Ga2Zn2GdSr [P-3m1] was studied in PET-OMat-S (machine-learned potential), where its single-crystal elastic constant C44 equals 23.60 GPa, its ν (Hill average) equals 0.224, its longitudinal wave velocity of the polycrystalline aggregate equals 3.803 km/s, its S-wave velocity of the polycrystalline material equals 2.267 km/s and its elastic Debye temperature θD equals 262.2 K.
Within SevenNet-0 (machine-learned potential), WRu2Pt [P4/mmm] is found to have a single-crystal elastic constant C44 of 121.0 GPa, a ν (Hill average) of 0.382, a longitudinal wave velocity of the polycrystalline aggregate of 5.174 km/s, a S-wave velocity of the polycrystalline material of 2.259 km/s and an elastic Debye temperature θD of 309.6 K.
AlHf4C2Se [P-6m2] was studied in PET-OMAD-S (machine-learned potential), where its single-crystal elastic constant C44 equals 113.0 GPa, its ν (Hill average) equals 0.214, its longitudinal wave velocity of the polycrystalline aggregate equals 5.005 km/s, its S-wave velocity of the polycrystalline material equals 3.021 km/s and its elastic Debye temperature θD equals 395.5 K.
Within PET-OMat-S+D3(BJ) (machine-learned potential), Cd4Zn2STe5 [P3m1] is found to have a single-crystal elastic constant C44 of 12.57 GPa, a ν (Hill average) of 0.362, a longitudinal wave velocity of the polycrystalline aggregate of 3.277 km/s, a S-wave velocity of the polycrystalline material of 1.524 km/s and an elastic Debye temperature θD of 162.7 K.
Within EAM (force field), Au6PdMg [I4/mmm] is found to have a single-crystal elastic constant C44 of 45.17 GPa, a ν (Hill average) of 0.409, a longitudinal wave velocity of the polycrystalline aggregate of 3.383 km/s, a S-wave velocity of the polycrystalline material of 1.326 km/s and an elastic Debye temperature θD of 174.0 K.
Within LDA+U, In2MnZnF6 [Fm-3m] is found to have a single-crystal elastic constant C44 of 17.63 GPa, a ν (Hill average) of 0.374, a longitudinal wave velocity of the polycrystalline aggregate of 4.678 km/s, a S-wave velocity of the polycrystalline material of 2.098 km/s and an elastic Debye temperature θD of 294.2 K.
Within SevenNet-l3i5 (machine-learned potential), Ga2Zn2MgO6 [R3m] is found to have a single-crystal elastic constant C44 of 46.17 GPa, a ν (Hill average) of 0.362, a longitudinal wave velocity of the polycrystalline aggregate of 6.402 km/s, a S-wave velocity of the polycrystalline material of 2.974 km/s and an elastic Debye temperature θD of 441.4 K.
Al7As2Sb5 [R3m] was studied in PET-OMAD-S+D3(BJ) (machine-learned potential), where its single-crystal elastic constant C44 equals 25.74 GPa, its ν (Hill average) equals 0.286, its Vickers hardness HV from an empirical formula equals 4.415 GPa, its longitudinal wave velocity of the polycrystalline aggregate equals 4.788 km/s, its S-wave velocity of the polycrystalline material equals 2.622 km/s and its elastic Debye temperature θD equals 292.2 K.
Within HSE06, ZrCoPtZn [F-43m] is found to have a single-crystal elastic constant C44 of 80.18 GPa, a largest local magnetic moment (spin contribution) of 1.718 μ_B, a ν (Hill average) of 0.340, a longitudinal wave velocity of the polycrystalline aggregate of 4.561 km/s, a S-wave velocity of the polycrystalline material of 2.247 km/s and an elastic Debye temperature θD of 300.1 K.
CdInIr2 [P4/mmm] was studied in MACE-MPA-0 (machine-learned potential), where its single-crystal elastic constant C44 equals 102.5 GPa, its ν (Hill average) equals 0.356, its longitudinal wave velocity of the polycrystalline aggregate equals 3.996 km/s, its S-wave velocity of the polycrystalline material equals 1.889 km/s and its elastic Debye temperature θD equals 246.2 K.
Within PBEsol, SnIn2CdN4 [I-42m] is found to have a single-crystal elastic constant C44 of 76.57 GPa, a ν (Hill average) of 0.332, a longitudinal wave velocity of the polycrystalline aggregate of 5.369 km/s, a S-wave velocity of the polycrystalline material of 2.690 km/s and an elastic Debye temperature θD of 360.6 K.
ZrCoAl5 [P4/mmm] was studied in MACE-MPA-0 (machine-learned potential), where its single-crystal elastic constant C44 equals 96.29 GPa, its ν (Hill average) equals 0.225, its longitudinal wave velocity of the polycrystalline aggregate equals 7.627 km/s, its S-wave velocity of the polycrystalline material equals 4.544 km/s and its elastic Debye temperature θD equals 594.3 K.
Within PBEsol, Cu3PSe4 [I-42m] is found to have a single-crystal elastic constant C44 of 39.33 GPa, a ν (Hill average) of 0.334, a longitudinal wave velocity of the polycrystalline aggregate of 4.514 km/s, a S-wave velocity of the polycrystalline material of 2.252 km/s and an elastic Debye temperature θD of 276.3 K.
TaAlPb2O6 [Fm-3m] was studied in PBEsol, where its single-crystal elastic constant C44 equals 110.0 GPa, its ν (Hill average) equals 0.279, its longitudinal wave velocity of the polycrystalline aggregate equals 5.669 km/s, its S-wave velocity of the polycrystalline material equals 3.140 km/s and its elastic Debye temperature θD equals 455.1 K.
CdMg2TeO6 [R3] was studied in SevenNet-l3i5+D3(BJ) (machine-learned potential), where its single-crystal elastic constant C44 equals 45.31 GPa, its ν (Hill average) equals 0.318, its longitudinal wave velocity of the polycrystalline aggregate equals 6.100 km/s, its S-wave velocity of the polycrystalline material equals 3.151 km/s and its elastic Debye temperature θD equals 463.5 K.
CuCo2Nb3 [P-3m1] was studied in PET-OMat-S (machine-learned potential), where its single-crystal elastic constant C44 equals 12.50 GPa, its ν (Hill average) equals 0.410, its longitudinal wave velocity of the polycrystalline aggregate equals 5.027 km/s, its S-wave velocity of the polycrystalline material equals 1.959 km/s and its elastic Debye temperature θD equals 270.6 K.